Computed values

According to r²SCAN molecular dynamics, one impact of a neutral 15 eV Ar atom on rearranged form of amorphous Si3N4 with F and NH (incident along the normal, aimed at a point 0.1 Å from the middle of the widest gap between the top atoms, on a line that passes 0.24 Å from H 1.7 Å below the top and 0.37 Å from N 2.5 Å below the top, slab at 0 K) (remark: not checked against measurements; one trajectory, not a mean; a learned potential made the glass) has a number of broken bonds remaining in the slab of 0.00.